- amorphous InGaZnO₄ quenched at 270 K/ps, O atom (bonded to 3 In and 1 Zn; 3.75 Å from the defect) at interstitial H (charge -1; as a hydroxyl; nearest metals Zn at 2.6 Å, Zn at 2.7 Å, Zn at 2.8 Å, In at 2.9 Å and In at 3.3 Å): LAK on r2SCAN geometries (remark: such values missed their lab check; a learned potential made the glass; metals trap two of the electrons, and in HSE06 such forms are almost never as stable as charge +1; includes a lasting rearrangement of the glass; the sign means little, as η is near 1) quadrupole coupling C_Q of ¹⁷O 1.73 MHz